Computed values

According to FDTD, cubic perovskite NaMoO3 (thickness: 50) has a luminous transmittance T_lum of 76.6 %, a solar direct transmittance τ_e of 39.5 % and a ratio of light transmittance to direct solar transmittance of 1.94.
At the FDTD level, KMoO3 (Pm-3m) (thickness: 50) shows a luminous transmittance T_lum of 72.2 %, a solar direct transmittance τ_e of 44.8 % and a ratio of light transmittance to direct solar transmittance of 1.61.